- HBr + Zn(OH)(SH)(H2O)2 → H2S + ZnBr(OH)(H2O)2 (in water), undissociated molecules at 1 mol/L in pure water, no explicit solvent: LC-ωPBE-D3(BJ)/SMD//B3LYP-D4 (remark: checked against only a few measurements) Gibbs free energy of reaction at 25 °C -69.6 kJ mol⁻¹